Computed values

DFT-PBE run on BaCrCl4 (space group I41md) finished: calculated density = 2.84 g/cm3, E_hull (compound itself excluded from the hull) = 116 meV atom⁻¹, cohesive energy of the solid = 3.68 eV atom⁻¹
DFT-r2SCAN run on trigonal Pd6Ag2B (space group P-3m1) finished: calculated density = 10.83 g/cm3, cohesive energy of the solid = 4.24 eV atom⁻¹, electronic density of states at the Fermi level N(EF) = 0.30 per eV per atom
DFT-r2SCAN run on cubic trisodium phosphate (space group P-43n) finished: calculated density = 2.66 g/cm3, E_hull (compound itself excluded from the hull) = 46 meV atom⁻¹, cohesive energy of the solid = 4.57 eV atom⁻¹; vs measured: Na3PO4 (P-421c): cohesive energy = 3550.7 kJ/mol, or 4.6 eV per atom (enthalpy of atomisation at 298.15 K)
DFT-PBE run on cubic NaBa2IO6 (space group Fm-3m) finished: calculated density = 5.75 g/cm3, E_hull (compound itself excluded from the hull) = -57 meV atom⁻¹, cohesive energy of the solid = 4.27 eV atom⁻¹
DFT-PBE run on triclinic Cd3Mn5O12 (space group P1) finished: calculated density = 5.95 g/cm3, E_hull (compound itself excluded from the hull) = 42 meV atom⁻¹, cohesive energy of the solid = 4.45 eV atom⁻¹
DFT-r2SCAN run on orthorhombic Ba2WO5 (space group Pnma) finished: calculated density = 7.28 g/cm3, E_hull (compound itself excluded from the hull) = -23 meV atom⁻¹, cohesive energy of the solid = 6.23 eV atom⁻¹
r2SCAN+U run on hexagonal vanadium monoxide (space group P6_3/mmc) finished: calculated density = 5.51 g/cm3; vs measured: VO (rock salt, Fm-3m): density = 5.55 g/cm³ (298.15 K, highly defective lattice, about 15% below X-ray density, pyknometry)
DFT-r2SCAN run on monoclinic SrHgSiTe4 (space group C2) finished: calculated density = 5.66 g/cm3, E_hull (compound itself excluded from the hull) = 24 meV atom⁻¹, cohesive energy of the solid = 2.95 eV atom⁻¹
DFT-r2SCAN run on tetragonal YFe4Si4 (space group P4/nmm), spin-unpolarized finished: calculated density = 6.19 g/cm3, cohesive energy of the solid = 5.01 eV atom⁻¹, electronic density of states at the Fermi level N(EF) = 0.548 per eV per atom
DFT-PBE run on orthorhombic EuIn2 (space group Imma) finished: calculated density = 7.36 g/cm3, E_hull (compound itself excluded from the hull) = 33 meV atom⁻¹, cohesive energy of the solid = 2.66 eV atom⁻¹, electronic density of states at the Fermi level N(EF) = 0.69 per eV per atom
r2SCAN+rVV10 run on cubic K4AgI3 (space group Pm-3m) finished: calculated density = 3.15 g/cm3, E_hull (compound itself excluded from the hull) = 84 meV atom⁻¹, cohesive energy of the solid = 2.59 eV atom⁻¹
DFT-r2SCAN run on cubic Lu3TlC (space group Pm-3m) finished: calculated density = 11.49 g/cm3, E_hull (compound itself excluded from the hull) = -176 meV atom⁻¹, cohesive energy of the solid = 5.18 eV atom⁻¹, electronic density of states at the Fermi level N(EF) = 0.05 per eV per atom
r2SCAN+rVV10 run on K2CrSe2 (space group Ibam) finished: calculated density = 3.24 g/cm3, E_hull (compound itself excluded from the hull) = 58 meV atom⁻¹, cohesive energy of the solid = 3.26 eV atom⁻¹
DFT-r2SCAN run on tetragonal NaLa(O2)2 (space group I-42d) finished: calculated density = 4.14 g/cm3, E_hull (compound itself excluded from the hull) = 106 meV atom⁻¹, cohesive energy of the solid = 4.62 eV atom⁻¹
r2SCAN+U run on tetragonal CsCr6O12 (space group I4/m) finished: calculated density = 4.88 g/cm3, electronic density of states at the Fermi level N(EF) = 0.123 per eV per atom
DFT-PBE run on tetragonal LaNiBe3 (space group I4mm) finished: calculated density = 5.13 g/cm3, E_hull (compound itself excluded from the hull) = 241 meV atom⁻¹, cohesive energy of the solid = 4.04 eV atom⁻¹, electronic density of states at the Fermi level N(EF) = 0.48 per eV per atom
DFT-PBE run on AgHgF8 (space group P-1) finished: calculated density = 4.28 g/cm3, cohesive energy of the solid = 2.06 eV atom⁻¹
DFT-r2SCAN run on orthorhombic MoCoB (space group Pnma) finished: calculated density = 9.11 g/cm3, E_hull (compound itself excluded from the hull) = 5 meV atom⁻¹, cohesive energy of the solid = 5.90 eV atom⁻¹, electronic density of states at the Fermi level N(EF) = 0.26 per eV per atom
DFT-r2SCAN run on monoclinic cesium lithium tungstate (space group P2/c) finished: calculated density = 5.85 g/cm3, E_hull (compound itself excluded from the hull) = 80 meV atom⁻¹, cohesive energy of the solid = 5.43 eV atom⁻¹
DFT-r2SCAN run on rhombohedral TlRuO3 (space group R-3c) finished: calculated density = 7.01 g/cm3, E_hull (compound itself excluded from the hull) = -6 meV atom⁻¹, cohesive energy of the solid = 4.43 eV atom⁻¹
r2SCAN+rVV10 run on tetragonal Tl2AgAsS4 (space group I-42m) finished: calculated density = 6.13 g/cm3, E_hull (compound itself excluded from the hull) = 21 meV atom⁻¹, cohesive energy of the solid = 3.18 eV atom⁻¹
r2SCAN+rVV10 run on ZrNI (space group P21/m) finished: calculated density = 5.41 g/cm3, E_hull (compound itself excluded from the hull) = 13 meV atom⁻¹, cohesive energy of the solid = 5.73 eV atom⁻¹; vs measured: ZrNI (FeOCl type, Pmmn): density = 5.31 g/cm³ (X-ray density, X-ray powder diffraction)
r2SCAN+rVV10 run on Y2Te3 (space group R-3m), no spin finished: calculated density = 5.39 g/cm3, cohesive energy of the solid = 4.85 eV atom⁻¹
DFT-r2SCAN run on hcp germanium (space group P6_3/mmc) finished: calculated density = 6.43 g/cm3, E_hull (compound itself excluded from the hull) = 574 meV atom⁻¹, cohesive energy of the solid = 3.31 eV atom⁻¹, electronic density of states at the Fermi level N(EF) = 0.42 per eV per atom; vs measured: Ge (Fd-3m): cohesive energy = 372 kJ/mol (0 K); Ge (diamond type, Fd-3m): density = 5.35 g/cm³
DFT-r2SCAN run on orthorhombic ScTi2CuB5 (space group Cmcm) finished: calculated density = 4.88 g/cm3, E_hull (compound itself excluded from the hull) = 23 meV atom⁻¹, cohesive energy of the solid = 6.27 eV atom⁻¹, electronic density of states at the Fermi level N(EF) = 0.16 per eV per atom
DFT-r2SCAN run on monoclinic Na3MgNi4O8 (space group C2/m) finished: calculated density = 4.97 g/cm3, E_hull (compound itself excluded from the hull) = 33 meV atom⁻¹, cohesive energy of the solid = 4.43 eV atom⁻¹
r2SCAN+rVV10 run on tetragonal Ti4Ni2Tl (space group I4/mmm) finished: calculated density = 7.79 g/cm3, E_hull (compound itself excluded from the hull) = 74 meV atom⁻¹, cohesive energy of the solid = 4.73 eV atom⁻¹, electronic density of states at the Fermi level N(EF) = 0.64 per eV per atom
DFT-r2SCAN run on cubic InNbO3 (space group Fd-3m) finished: calculated density = 5.74 g/cm3, cohesive energy of the solid = 5.75 eV atom⁻¹, electronic density of states at the Fermi level N(EF) = 0.048 per eV per atom
DFT-r2SCAN run on triclinic GdLu2Co6 (space group P-1) finished: calculated density = 10.50 g/cm3, E_hull (compound itself excluded from the hull) = 6 meV atom⁻¹, cohesive energy of the solid = 4.72 eV atom⁻¹, electronic density of states at the Fermi level N(EF) = 0.64 per eV per atom
r2SCAN+U run on cubic Sr2MnReO6 (space group Fm-3m) finished: calculated density = 6.62 g/cm3, electronic density of states at the Fermi level N(EF) = 0.29 per eV per atom
DFT-r2SCAN run on tetragonal lithium gallate (space group P4_12_12) finished: calculated density = 4.05 g/cm3, E_hull (compound itself excluded from the hull) = 17 meV atom⁻¹, cohesive energy of the solid = 4.72 eV atom⁻¹; vs measured: LiGaO2 (orthorhombic, class 2mm, Pna21): density = 4.19 g/cm³
DFT-r2SCAN run on tetragonal Tl3Ge2F11 (space group I4/mmm) finished: calculated density = 5.82 g/cm3, cohesive energy of the solid = 3.96 eV atom⁻¹